DFT results

Within PBEsol on HSE06 geometries, an O vacancy (charge +2; 3.8 Å into the amorphous Al2O3 from the interface; nearest its centre are Al at 2.0 Å, O at 2.0 Å and O at 2.4 Å) in a stack of Al2O3-covered Si(001) (remark: atoms' shifts narrowly missed their lab check; one small model of the interface; includes a wider rearrangement of the stack; an unsure alignment) is found to have a defect-induced Al 2p core-level binding-energy shift without final-state effects, for an individual atom 2.0 Å from the defect centre of 0.71 eV, a defect-induced O 1s core-level binding-energy shift without final-state effects, for an individual atom 2.0 Å from the defect centre of 0.74 eV, a defect-induced O 1s core-level binding-energy shift without final-state effects, for an individual atom 2.4 Å from the defect centre of 0.70 eV, an initial-state O 1s core-electron binding energy shift (ΔCEBE) induced by the defect on one atom lying 2.7 Å from its centre, the lower in value of 2 classes at that radius of 0.14 eV, an initial-state ΔBE(O 1s) due to the defect (single atom, higher ΔBE of 2 site types 2.7 Å from defect center) of 1.19 eV and a defect-induced O 1s core-level binding-energy shift without final-state effects, for an individual atom 2.8 Å from the defect centre of 0.37 eV.
An N vacancy (charge +3; 1.6 Å into the Al0.25Ga0.75N from the interface at the N face (000-1) of GaN; nearest its centre are Al at 2.4 Å, Ga at 2.4 Å and Ga at 2.4 Å) in a stack of epitaxial Al0.25Ga0.75N on GaN(0001) with no misfit strain relaxation was studied in PBEsol on HSE06 geometries (remark: atoms' shifts narrowly missed their lab check; one small model of the interface; the alloy is an ordered stand-in), where its defect-induced Al 2p core-level binding-energy shift without final-state effects, for an individual atom 2.4 Å from the defect centre equals 1.70 eV, its mean defect-induced chemical shift of the gallium 2p binding energy (initial state, 2 atoms at 2.4 Å from the defect centre) equals 1.92 eV, its defect-induced Ga 2p core-level binding-energy shift without final-state effects, for an individual atom 2.5 Å from the defect centre equals 1.71 eV, its mean defect-induced chemical shift of the nitrogen 1s binding energy (initial state, 2 atoms, lower-valued of 2 environments at 3.1 Å from the defect centre) equals 1.16 eV, its initial-state ΔBE(N 1s) due to the defect (single atom, higher ΔBE of 2 site types 3.1 Å from defect center) equals 1.23 eV and its mean defect-induced chemical shift of the nitrogen 1s binding energy (initial state, 3 atoms, lower-valued of 2 environments at 3.2 Å from the defect centre) equals 1.18 eV.